{"compound": "free-standing SnO2(100) thin film (rutile, P42/mnm, 6 cation layers)", "system": "(2×1) surface cell of 30 Å², 2 HCl adsorbed per side", "method": "r2SCAN+rVV10", "remark": "not checked against measurements; sensitive to the arrangement of H", "magnitude of the vacuum potential step across the slab [eV]": 0.00, "change in ionization potential relative to the bare film (from the bulk VBM, averaged over both surfaces) [eV]": -0.02}
{"compound": "clean Ru(0001) surface", "system": "reaction RuO4 → RuO3* + O* at a full inhibitor layer of iodoethane (bound by EtI → C2H4* + I* + ½ H2; 2.5 per nm²), supercell area 1.57 nm², p_gas = 10 Pa", "method": "transition-state theory on optB88-vdW//r2SCAN+rVV10", "remark": "not checked against measurements; from a constrained structure, not a true saddle; the inhibitors move aside, over an unknown barrier; with estimated vibrations", "log10 of the rate constant of the reverse reaction in s⁻¹ at 250 °C": 10.4, "log10 of the reactive sticking coefficient at 250 °C": 0.0}
{"compound": "an isolated pair of neutral H and P atoms", "system": "lowest electronic state found, relative to the separate atoms", "method": "scalar-relativistic LDA", "remark": "not checked against measurements", "interatomic potential energy U(r) at r = 0.05 Å [eV]": 3137.5, "interatomic potential energy U(r) at r = 0.07 Å [eV]": 2019.6, "interatomic potential energy U(r) at r = 0.1 Å [eV]": 1217.2, "interatomic potential energy U(r) at r = 0.125 Å [eV]": 861.3, "interatomic potential energy U(r) at r = 0.15 Å [eV]": 636.8, "interatomic potential energy U(r) at r = 0.2 Å [eV]": 382.2}
{"compound": "amorphous SiO2 surface bearing 4.1 OH groups per nm²", "system": "reaction O-H* + (O)2Si(OEt)2* → (O)3Si(OEt)* + EtOH (later ligand exchange; following O-H* + Si(OEt)4 → O-Si(OEt)3* + EtOH and then O-H* + O-Si(OEt)3* → (O)2Si(OEt)2* + EtOH; the grafted Si is bonded to two O of the surface), surface supercell of 1.45 nm²", "method": "HSE06-D3(BJ)//r2SCAN+rVV10", "remark": "not checked against measurements; one patch of a glass that a learned potential made", "reaction energy to separated products at the most favourable site found [eV]": 1.59}
{"compound": "wurtzite gallium mononitride", "space_group": "#186", "system": "Al_Ga–N_i center, charge 0, spin 1/2, about C1 symmetry, nucleus: Al with 5 N at 1.85 to 2.15 Å, part of the defect, 1.85 Å from the atom with the most spin", "method": "r2SCAN on HSE06 geometries", "²⁷Al quadrupolar coupling constant [MHz]": 9.32, "Voronoi atomic spin population ρ [electrons]": 0.006}
{"compound": "m-hafnium dioxide", "system": "Ni_i center, charge -1, spin 1/2, about C1 symmetry, nucleus: Hf with 7 O at 2.06 to 2.32 Å and 1 Ni at 2.56 Å, 2.56 Å from the atom with the most spin", "method": "r2SCAN on HSE06 geometries", "remark": "hardly checked against measurements for such a metal; this charge is never the stable one; the orbital term is left out, and may be large; the isotropic part lacks core polarization", "isotropic hyperfine coupling constant of ¹⁷⁷Hf [MHz]": 24.8, "axial part (A∥ − A_iso)/2 of the ¹⁷⁷Hf hyperfine tensor [MHz]": 4.36}
{"compound": "gaseous OsI4", "system": "name: osmium tetraiodide", "method": "r2SCAN-D4//ωB97X-D3(BJ)", "remark": "not checked against measurements; the ion may have a lower form", "ionization energy (adiabatic) [eV]": 7.79}
{"compound": "unsupported 8-cation-layer (010) slab cleaved from ferroelectric o-Hf0.5Zr0.5O2 (Pca21)", "system": "polar axis c, Hf and Zr in alternate planes, in-plane lattice relaxed, with areas as cut, bare", "method": "r2SCAN+rVV10", "remark": "the same calculation in HSE06 missed its lab check; the k-mesh can miss a band edge", "ionisation energy I from bulk E_v (mean of top and bottom faces) [eV]": 7.74}